1. unmodified tantalum (110), ordered monolayer of the amine C12H27N (R-NH2 → RNH2*, R = dodecyl): BEEF-vdW on rev-vdW-DF2 geometries (remark: this kind of calculation missed its lab check) surface density that minimises the energy per adsorbed molecule (3.72, 4.35 and 5.21 compared) 4.35 molecules/nm²